At the the study of a defect (r²SCAN+rVV10, against HSE06's band edges) level, the Feᵢ defect in tetragonal As₄MgSn₂Zn (I4̄) shows a defect's formation energy in mid-gap, under the growth that favours it of 1.87 eV and an interstitial's formation energy in mid-gap, from its element of 1.82 eV.

At the r2SCAN meta-GGA level, orthorhombic BZr (Pnma) shows a bulk modulus of 177 GPa.

At the r2SCAN meta-GGA level, triclinic MoO₄Tm(12̄1) (P1̄) (remark: perhaps lowered by a distortion) shows a surface energy of 1.3 J/m2.

According to HSE06 hybrid DFT, orthorhombic In₂S₄Sr (Pnma) has a computed band gap of 2.4 eV.